Simulation summary

| Crystal | Symmetry | Case | Functional | Remark | Result | measured |
|---|---|---|---|---|---|---|
| half-Heusler TiCoAs | F-43m | - | r²SCAN | doubtful | directionally averaged hole effective mass (harmonic mean) 0.668 m_e | - |
| zinc blende SZn | F-43m, No. 216 | +1.6% (001) biaxial strain, out-of-plane dimension fixed | rev-vdW-DF2 | - | directionally averaged hole effective mass (harmonic mean) 0.345 m_e; E$_{strain}$ 4.632 meV/atom; average in-plane normal stress (+ tensile, − compressive) 2.364 GPa | unstrained SZn (zincblende, F-43m): hole mass 0.59 m_e (300 K) |
| B2PSb | P-4m2 | at 4 GPa | GGA-PBEsol | - | directionally averaged hole effective mass (harmonic mean) 0.238 m_e | - |
| B3N2P | I-4m2 | on the lattice of B3N2As | GGA-PBEsol | doubtful | directionally averaged hole effective mass (harmonic mean) 0.294 m_e | - |